## bare TiN(100), reaction [C6H6N]* + AlHMe2 → Me* + [C6H6N]AlHMe* (AlHMe2 = hydridodimethylaluminium) at a full inhibitor layer of aniline (bound by aniline → C6H6N* + ½ H2; 4.5 per nm²), less one molecule per cell,, 1.78 nm² cell
optB88-vdW//r²SCAN+rVV10 results
remark: not checked against measurements; a lower path may exist; its electronic state is in doubt; the top may be a constrained point on the way into the layer; the top of the way in, as none of the reaction's own was located
apparent activation energy relative to the separated reactants: -0.35 eV